DFT results

PBEsol ΔSCF on r2SCAN+rVV10 geometries gives a C atom (in C5H9N2, which has no bond to the surface; bonded to 3 H and N; one of 2 alike) of reacted 1,3-dimethylimidazol-2-ylidene (turned into C5H9N2 (with H from the slab, with no bond to the surface)) on α-cristobalite SiO2(101) surface with 4.9 single silanol groups per nm² (coverage 0.61 per nm²) (remark: its lab check passed, but had no case like this; other products may be lower) a C 1s binding energy (referenced to the vacuum level of the adsorbate-free surface, calibrated to one measured line) of 292.35 eV.

r2SCAN+rVV10//rev-vdW-DF2 predicts that the reaction CH2CC* → CHCC* + H* on W(110) (remark: the same calculation in rev-vdW-DF2 missed its lab check) has an intrinsic activation energy of the surface step, from the adsorbed reactant of 0.72 eV.

HSE06 on r2SCAN+rVV10 geometries gives HfO2 in the monoclinic P21/c phase (clamped to the polar phase's (001) plane at +3% biaxial strain, in its own lowest orientation) (remark: not checked against measurements) a ΔE_HOMO relative to the polar Pca2_1 film, aligned at the anions of 0.06 eV and a conduction band minimum relative to that of the polar Pca21 film (aligned at the anions) of -0.42 eV.

RPBE//rev-vdW-DF2 predicts that adsorbed SiHI3 on Co/Si-terminated CoSi(100) (remark: the same calculation in rev-vdW-DF2 missed its lab check; an adsorbate has partly split; some starts fell apart, so it may be short-lived) has an adsorption energy, with more negative values meaning stronger binding of -1.23 eV and a formation energy referenced to gas-phase HI, SiH4 and H2 of -3.04 eV.

RPBE//rev-vdW-DF2 predicts that the decomposition of surface-bound C2H4 to 2 surface-bound CH2 fragments on the Cu(111) facet (remark: the saddle has no imaginary mode on a rigid slab) has a transition-state energy referenced to the vapour-phase reactant of 2.22 eV.

r2SCAN+rVV10 predicts that the reaction H2(g) + Cl* → H* + HCl(g) (exchange with a surface group; the two bonds swap partners) at a surface Si atom on Cl-passivated Si(001)-(2×1) with +1.5% biaxial in-plane strain (2.44 nm² cell) has a H–Si distance for the bond formed in the reaction, in the product of 1.49 Å.

a collision-limit estimate on ωB97M-V//PBE0-D3(BJ) gives the gas-phase reaction SiCl3(acac) → SiCl2(acac) + Cl (acac: acetylacetonato) (remark: not checked against measurements) a log10 of an upper bound on the high-pressure rate constant in s⁻¹ at 200 °C of -14.8, a log10 of an upper bound on the high-pressure rate constant in s⁻¹ at 300 °C of -9.3 and a log10 of an upper bound on the high-pressure rate constant in s⁻¹ at 400 °C of -5.4.

r2SCAN+rVV10//rev-vdW-DF2 predicts that the dissociation of adsorbed SiCl into adsorbed Cl and Si on Ni(111) (remark: not checked against measurements) has a surface reaction energy ΔE, each adsorbate in its own cell of -0.14 eV.

transition-state theory on HSE06-D3(BJ)//r2SCAN+rVV10 predicts that the reaction MoCl5 → MoCl4* + Cl* at a full inhibitor layer of (dimethylamino)trimethylsilane (bound by SiMe3(NMe2) + H* → SiC3H9* + C2H7N; 3.4 per nm²) on amorphous TiO2 with 4.1 OH per nm² (1.46 nm² cell, gas at 10 Pa) (remark: not checked against measurements; from a constrained structure, not a true saddle; one patch of a glass that a learned potential made; the product can fall back, so it assumes a further step that takes 1 s; the top may be a constrained point on the way into the layer; with estimated vibrations) has a log10 of the net turnover frequency in s⁻¹ at 250 °C, neglecting competing reactions of -7.7, a log10 of the net turnover frequency in s⁻¹ at 400 °C, neglecting competing reactions of -9.2 and a log10 of the net turnover frequency in s⁻¹ at 550 °C, neglecting competing reactions of -10.0.

harmonic transition-state theory on optB88-vdW//rev-vdW-DF2 predicts that the bond-scission step SiHN(C(CH3)(NCH(CH3)2))(CH(CH3)2)(ad) → H(ad) + SiN(C(CH3)(NCH(CH3)2))(CH(CH3)2)(ad) on the Si-terminated (111) facet of NiSi2 (remark: the same calculation in rev-vdW-DF2 missed its lab check on barriers) has a log10 k_fwd (s⁻¹) at 200 °C of 8.0, a log10 k_fwd (s⁻¹) at 300 °C of 8.8, a log10 k_fwd (s⁻¹) at 400 °C of 9.4 and a log10 kb (s⁻¹ per site, unit coverages) at 300 °C of 8.5.

HSE06 on r2SCAN geometries predicts that an In atom (with a share of the trapped electrons; neighbours O at 2.11, 2.17, 2.17, 2.37 and 2.41 Å; nearest metal In at 2.70 Å; 3.04 Å from the defect) at interstitial H (charge -1; as a hydroxyl; nearest metals In at 2.6 Å, In at 2.7 Å, Ga at 2.8 Å, In at 2.8 Å and In at 3.0 Å) in indium gallium oxide (amorphous, 1 In per 1 Ga) (remark: such values missed their lab check, which had only other elements; a learned potential made the glass; the structure isn't a minimum in HSE06; metals trap two of the electrons, and in HSE06 such forms are almost never as stable as charge +1; includes a lasting rearrangement of the glass; the sign means little, as η is near 1) has a ¹¹⁵In nuclear quadrupole coupling constant (C_Q) of 167 MHz and an asymmetry parameter of the nuclear quadrupole interaction of 0.99.

PBEsol on r2SCAN geometries predicts that an Ru atom inserted into amorphous Zn2SiO4 (mean over cells' lowest sites) (remark: not checked against measurements; a learned potential made the glass) has a (4+/3+) defect level above the top of the valence band of 0.38 eV, a (3+/2+) defect level above the top of the valence band of 1.06 eV, a (2+/+) defect level above the top of the valence band of 1.13 eV and a (+/0) defect level above the top of the valence band of 1.87 eV.

r2SCAN-D4//ωB97X-D3(BJ) gives the gas-phase dissociation Ta(NtBu)H3 → TaH3 + NtBu (remark: not checked against measurements) a 0 K bond dissociation energy of 6.49 eV.

HSE06 on r2SCAN geometries gives an O atom (neighbours Zn at 1.92 Å (which has 4 O), Zn at 1.94 Å (4 O), Zn at 1.95 Å (4 O), Zn at 2.14 Å (4 O); 2.42 Å from the defect) at interstitial H (charge -1; as H on metal; nearest metals Zn at 1.6 Å, Zn at 1.7 Å, Zn at 2.7 Å, Zn at 2.7 Å and Zn at 2.8 Å) in indium zinc oxide (amorphous, 1 In per 5 Zn) (remark: such values missed their lab check; a learned potential made the glass; usually not the lowest form at this charge) a ¹⁷O quadrupolar coupling constant C_Q of 3.01 MHz and an asymmetry parameter of the nuclear quadrupole interaction of 0.74.

r2SCAN predicts that Sn at the Cu(111)/α-Al2O3(0001) coincidence interface with Al-terminated α-Al2O3 (one solute atom per 0.72 nm², matched at 13:4 surface cells, rotated by 13.9°, Al2O3 strained by -4.2% and -4.2%) (remark: not checked against measurements; an idealized interface, with no sites tried inside the Al2O3; the cell's two interfaces act on each other across the thin layer) has an impurity segregation energy from substitutional solution in bulk copper, energetically most favourable site (negative if bound) of -0.73 eV.

optB88-vdW//rev-vdW-DF2 predicts that HCl adsorbed on the Mo(110) surface precovered with 5.3 × 10^14 Cl atoms/cm² (1.12 nm² cell) (remark: the same calculation in rev-vdW-DF2 missed its lab check on clean surfaces; an adsorbed state may be short-lived) has an adsorption energy, with more negative values meaning stronger binding of -0.31 eV and an E_ads − E_ads(clean surface), positive if weaker of 0.06 eV.